| compound | symmetry | functional | L* | CIE 1976 a* coordinate | CIELAB b* | chroma in the CIE L*a*b* colour space |
|---|---|---|---|---|---|---|
| Sc2HfIr2 | P-3m1 | r²SCAN | 77 | -2 | 2 | 3 |
| ScIrIn | P-62m | r²SCAN | 73 | 2 | -4 | 4 |
| Hf6ON | P-31c, no. 163 | r²SCAN | 75 | -1 | -1 | 2 |
| In2ZrSc | P4/mmm, no. 123 | r²SCAN | 74 | 1 | -1 | 1 |
| Y6As3P2Se | C2/m, no. 12 | r²SCAN | 65 | -1 | 0.00 | 1 |
| BaPdCu | P-6m2 | r²SCAN | 72 | -2 | -3 | 3 |
| AgFe4Nb | F-43m, no. 216 | r²SCAN | 81 | -3 | 8 | 8 |
| Rh2CoYB | P4/mmm, no. 123 | r²SCAN | 81 | -4 | 2 | 4 |
| Al2Nb2Ti | P4/mbm, no. 127 | r²SCAN | 74 | 1 | 0.00 | 1 |
| LaScNiP2 | P63mc | r²SCAN | 71 | -1 | 4 | 4 |
| ordered CaRh2In0.5Ga1.5 | P-4m2, no. 115 | r²SCAN | 82 | 0.00 | 5 | 5 |
| La4Bi2PSe | P2/m | r2SCAN+rVV10 | 65 | -3 | -3 | 4 |